Computed values

When Gd5YN6 (space group C2/m) is calculated with r2SCAN, the formation enthalpy is -1.81 eV/atom.